Computed values

MgPt3O6 [Cmmm], ion: O, by: vacancy, charge: 0, directions: 1; r2SCAN (on a learned potential's structures, which DFT didn't relax again where its forces were small, with any size correction from that potential's own relaxations); O vacancy diffusion barrier along the most favorable pathway (charge state q = 0) 2.99 eV